Computed values

Q: What does RPBE//rev-vdW-DF2 give for the reaction Ru(hfac)2* → Ru(hfac)* + hfac* on Ru(0001) (hfac: hexafluoroacetylacetonate) (remark: this method puts whole depositions too far uphill)?
A: The reaction energy with each species adsorbed separately is 0.13 eV.

Task: estimate the rev-vdW-DF2 result for the reaction MoHCp(CO)3* → MoH(CO)3* + (Cp)* on Mo(110) (remark: this method puts whole depositions too far uphill).
Answer: reaction energy with each species adsorbed separately -0.20 eV